Compound & Space group & System & Method & Result \\
\hline
monoclinic Bi₄Cl₄OSSe₂ & #8 & uniaxial strain ε = +1.5% along [001] & r²SCAN+D3(BJ) & wavenumber of the lowest-lying optical phonon at the Brillouin zone centre (negative if imaginary) -35.16 cm-1 \\
wurtzite MgSe & P63mc & - & DFT (PBEsol) & wavenumber of the lowest-lying optical phonon at the Brillouin zone centre (negative if imaginary) 54.10 cm-1 \\
Se5S3 & P1 & - & PET-OMAD-S+D3(BJ) (machine-learned potential) & wavenumber of the lowest-lying optical phonon at the Brillouin zone centre (negative if imaginary) 35.04 cm-1 \\
InAl$_3$P$_3$As & Pm, no. 6 & - & MACE-MPA-0 (machine-learned potential) & wavenumber of the lowest-lying optical phonon at the Brillouin zone centre (negative if imaginary) 73.49 cm-1 \\
Au$_3$SbSe$_4$ & P-43m, no. 215 & - & hybrid DFT (HSE06) & wavenumber of the lowest-lying optical phonon at the Brillouin zone centre (negative if imaginary) -28.65 cm-1 \\
MgHgZn$_2$S$_4$ & I-42m, no. 121 & - & PET-OMat-S (machine-learned potential) & wavenumber of the lowest-lying optical phonon at the Brillouin zone centre (negative if imaginary) 53.80 cm-1 \\
PbCd$_2$SSe$_2$ & P3m1, no. 156 & - & MACE-MPA-0 (machine-learned potential) & wavenumber of the lowest-lying optical phonon at the Brillouin zone centre (negative if imaginary) 27.56 cm-1 \\
Sn2Pb2SSe2Te & Pmm2 & - & DFT (r2SCAN) & wavenumber of the lowest-lying optical phonon at the Brillouin zone centre (negative if imaginary) -60.32 cm-1 \\
CaF2-type NiSi$_2$ & - & applied [110]–[001] shear of +4.5% & DFT (PBEsol) & wavenumber of the lowest-lying optical phonon at the Brillouin zone centre (negative if imaginary) 290.4 cm-1 \\
In$_2$AlN$_3$ & P3m1, no. 156 & (0001)-plane biaxial strain: -1% & DFT (PBEsol) & wavenumber of the lowest-lying optical phonon at the Brillouin zone centre (negative if imaginary) 67.88 cm-1; isotropic average of the lattice thermal conductivity tensor at 300 K 59.84 W/m·K; in-plane (⊥ c) lattice thermal conductivity at 300 K 68.26 W/m·K; c-axis lattice thermal conductivity at 300 K 42.99 W/m·K; average κ$_L$ at 300 K (isotopically pure) 60.27 W/m·K \\
In$_6$P$_4$AsSb & P3m1, no. 156 & - & DFT (r2SCAN) & wavenumber of the lowest-lying optical phonon at the Brillouin zone centre (negative if imaginary) 27.56 cm-1; isotropic average of the lattice thermal conductivity tensor at 300 K 13.93 W/m·K; in-plane (⊥ c) lattice thermal conductivity at 300 K 16.45 W/m·K; average κ$_L$ at 300 K (isotopically pure) 13.97 W/m·K \\
PtAuSn$_4$ & P4/mmm, no. 123 & - & DFT (PBEsol) & wavenumber of the lowest-lying optical phonon at the Brillouin zone centre (negative if imaginary) 47.77 cm-1; basal-plane resistivity due to electron-phonon scattering at 300 K 23.05 μΩ cm; phonon resistivity ρ$_{ph}$ parallel to c at T = 300 K 17.34 μΩ cm; λ 0.606; conduction-electron mean free path at 300 K 6.968 nm \\